Crystal & Symmetry & Case & Functional & Remark & Surface energy [J/m²] \\
\hline
orthorhombic UPb2(100) & Cmmm & 4.5 Å thick film & PBEsol & - & 0.72 \\
trigonal Ca3Mg4Y2(11-20) & P-3m1 & 11.0 Å thick film & HISS & doubtful: it includes the strain energy of another functional's geometry & 0.74 \\